{"compound": "rutile GeO₂, clean (110) surface", "system": "ordered monolayer of the phosphonic acid C18H39O3P (R-PO(OH)2 → RPO3H* + H*, R = octadecyl, H* on a surface anion), 3-molecule cell, 4.2 molecules/nm²", "method": "rev-vdW-DF2", "remark": "this kind of calculation missed its lab check; sensitive to the slab's thickness; not every molecule is bonded to the surface; protons moved, so the layer isn't quite the equation's product", "monolayer thickness (from the uncoated surface's top atom to the molecules', not counting H) [Å]": 19.5}
{"compound": "aluminum and chlorine co-doped monoclinic ZrO₂ (P21/c) with cation-site and anion-site dopant fractions of 3.12% and 1.56% respectively", "system": "stress-free, Zr₃₁AlO₆₃Cl SQS supercell, one configuration", "method": "r2SCAN meta-GGA", "remark": "not checked against measurements", "energy relative to the polar Pca21 phase [meV per formula unit]": -47.0}